Cu(110) (clean surface), ordered monolayer of the thiol C8H18S (R-SH → RS* + ½ H2, R = octyl), molecules packed at 3.72 per nm², 1 to a cell by rev-vdW-DF2 (remark: this kind of calculation missed its lab check; without the metal adatoms that real thiolates bind) => film thickness from the topmost atom of the uncoated substrate to the topmost atom of the monolayer, ignoring hydrogen 8.4 Å
diamond(111) surface whose top C atoms each carry one H, ordered monolayer of the alkene C20H40 (C-H* + R-CH=CH2 → C-CH2CH2R*, R = octadecyl), molecules packed at 3.65 per nm², 1 to a cell by rev-vdW-DF2 (remark: this kind of calculation missed its lab check) => film thickness from the topmost atom of the uncoated substrate to the topmost atom of the monolayer, ignoring hydrogen 18.1 Å
uncoated rutile-phase TiO2(110), ordered monolayer of the alcohol C18H38O (R-OH → RO* + H*, R = octadecyl, H* on a surface anion), molecules packed at 5.23 per nm², 2 to a cell by rev-vdW-DF2 (remark: this kind of calculation missed its lab check; sensitive to the slab's thickness; not every molecule is bonded to the surface; protons moved, so the layer isn't quite the equation's product) => film thickness from the topmost atom of the uncoated substrate to the topmost atom of the monolayer, ignoring hydrogen 23.0 Å
Si(110), with one H on each top Si atom, ordered monolayer of the alkene C8H8 (Si-H* + R-CH=CH2 → Si-CH2CH2R*, R = phenyl), 3.19 molecules per nm², 2 per cell by rev-vdW-DF2 (remark: this kind of calculation missed its lab check) => film thickness from the topmost atom of the uncoated substrate to the topmost atom of the monolayer, ignoring hydrogen 6.0 Å
Ta(110) (clean surface), ordered monolayer of the phosphonic acid C6H6F9O3P (R-PO(OH)2 → RPO3H* + ½ H2, R = 1H,1H,2H,2H-perfluorohexyl), molecules packed at 2.61 per nm², 1 to a cell by rev-vdW-DF2 (remark: this kind of calculation missed its lab check) => film thickness from the topmost atom of the uncoated substrate to the topmost atom of the monolayer, ignoring hydrogen 8.5 Å
bare (110) surface of NiAl, ordered monolayer of the carboxylic acid C3H6O2 (R-COOH → RCOO* + ½ H2, R = ethyl), molecules packed at 3.46 per nm², 2 to a cell by rev-vdW-DF2 (remark: this kind of calculation missed its lab check) => film thickness from the topmost atom of the uncoated substrate to the topmost atom of the monolayer, ignoring hydrogen 4.5 Å
adsorbate-free wurtzite-structure ZnO(10-10), ordered monolayer of the carboxylic acid C12H24O2 (R-COOH → RCOO* + H*, R = undecyl, H* on a surface anion), molecules packed at 2.98 per nm², 1 to a cell by rev-vdW-DF2 (remark: this kind of calculation missed its lab check) => film thickness from the topmost atom of the uncoated substrate to the topmost atom of the monolayer, ignoring hydrogen 10.0 Å
clean tetragonal W2N(001) with the β-Mo2N structure, ordered monolayer of the carboxylic acid C7H6O2 (R-COOH → RCOO* + ½ H2, R = phenyl), molecules packed at 3.64 per nm², 2 to a cell by rev-vdW-DF2 (remark: this kind of calculation missed its lab check; a carboxylate has bent over, and binds through its carbon too; a ring has leant over, and binds through its carbons) => film thickness from the topmost atom of the uncoated substrate to the topmost atom of the monolayer, ignoring hydrogen 5.1 Å
uncoated rutile-phase SnO2(110), ordered monolayer of the phosphonic acid C11H26NO3P (R-PO(OH)2 → RPO3H* + H*, R = 11-aminoundecyl, H* on a surface anion), molecules packed at 4.66 per nm², 2 to a cell by rev-vdW-DF2 (remark: this kind of calculation missed its lab check; sensitive to the slab's thickness; not every molecule is bonded to the surface; a proton has passed between the heads, so the equation gives their average form) => film thickness from the topmost atom of the uncoated substrate to the topmost atom of the monolayer, ignoring hydrogen 14.9 Å
bare (100) surface of ZrN, ordered monolayer of the amine C6H7N (R-NH2 → RNH2*, R = phenyl), molecules packed at 3.82 per nm², 2 to a cell by rev-vdW-DF2 (remark: this kind of calculation missed its lab check) => film thickness from the topmost atom of the uncoated substrate to the topmost atom of the monolayer, ignoring hydrogen 5.1 Å
Al(111) (clean surface), ordered monolayer of the alkyne C20H38 (R-C≡CH → RCC* + ½ H2, R = octadecyl), molecules packed at 4.84 per nm², 1 to a cell by rev-vdW-DF2 (remark: this kind of calculation missed its lab check) => film thickness from the topmost atom of the uncoated substrate to the topmost atom of the monolayer, ignoring hydrogen 21.3 Å
4H-SiC(0001), with one OH on each top Si atom, ordered monolayer of the silanetriol C7H10O3Si (O-H* + R-Si(OH)3 → O-Si(OH)2R* + H2O, R = benzyl), molecules packed at 4.88 per nm², 2 to a cell by rev-vdW-DF2 (remark: this kind of calculation missed its lab check; on the hexagonally stacked one of this polytype's two terraces; the silanes aren't cross-linked) => film thickness from the topmost atom of the uncoated substrate to the topmost atom of the monolayer, ignoring hydrogen 7.1 Å
Au(111) (clean surface), ordered monolayer of the carboxylic acid C7HF5O2 (R-COOH → RCOO* + ½ H2, R = pentafluorophenyl), molecules packed at 3.92 per nm², 2 to a cell by rev-vdW-DF2 (remark: this kind of calculation missed its lab check; without the herringbone reconstruction) => film thickness from the topmost atom of the uncoated substrate to the topmost atom of the monolayer, ignoring hydrogen 8.2 Å
bare Pt(111), ordered monolayer of the alcohol C4H10O (R-OH → RO* + ½ H2, R = butyl), 4.28 molecules per nm², 2 per cell by rev-vdW-DF2 (remark: this kind of calculation missed its lab check) => film thickness from the topmost atom of the uncoated substrate to the topmost atom of the monolayer, ignoring hydrogen 5.0 Å
bare CoSi2(111), ending in a Si-Co-Si trilayer, ordered monolayer of the amine C4H11N (R-NH2 → RNH2*, R = butyl), 5.47 molecules per nm², 2 per cell by rev-vdW-DF2 (remark: this kind of calculation missed its lab check; not every molecule is bonded to the surface) => film thickness from the topmost atom of the uncoated substrate to the topmost atom of the monolayer, ignoring hydrogen 7.0 Å
Ag(111) (clean surface), ordered monolayer of the phosphonic acid C6H6F9O3P (R-PO(OH)2 → RPO3H* + ½ H2, R = 1H,1H,2H,2H-perfluorohexyl), molecules packed at 2.78 per nm², 1 to a cell by rev-vdW-DF2 (remark: this kind of calculation missed its lab check) => film thickness from the topmost atom of the uncoated substrate to the topmost atom of the monolayer, ignoring hydrogen 9.3 Å